compound  symmetry  system  functional  remark  energy of formation [eV]
GeSi9  P1  neutral Si vacancy (site 5 of 9), 30-atom cell, Ge-rich  PET-MAD-S 1.6 (machine-learned potential)  -  3.8
alpha-aluminium trifluoride  R3̄c  neutral aluminum self-interstitial, 32-site supercell, μ_F at the F-rich limit  DFT-PBE  doubtful: it includes the strain energy of another functional's geometry  21.6